We ran r2SCAN with the gap of HSE06, with independent particles on Ca<sub>4</sub>Bi<sub>2</sub>O<sub>9</sub> [No. 165] and found that its optical constant k of the film at 633 nm is 0.00 and its refractive index n of the film at 633 nm is 2.06.
We ran r2SCAN+rVV10 with the gap of HSE06, with independent particles on Ta<sub>2</sub>Mo<sub>2</sub>O<sub>11</sub> [No. 166] and found that its optical constant k of the film at 633 nm is 0.00 and its refractive index n of the film at 633 nm is 2.13.